- dissociative attachment process e + BrF₅ → F⁻ + BrF₄ in the gas phase: ωB97M-V//ωB97X-D3(BJ) (remark: not checked against measurements) Eth (thermochemical, 0 K) -0.94 eV
- the gas-phase dissociative ionization e⁻ + iPr-amd → (CH3)2CHNC(CH3)NC(CH3)2 + H⁺ + 2 e⁻, parent molecule: the neutral radical of the N,N'-diisopropylacetamidinato ligand: PBE0-D3(BJ)//ωB97X-D3(BJ) (remark: not checked against measurements) Eth (thermochemical, 0 K) 15.02 eV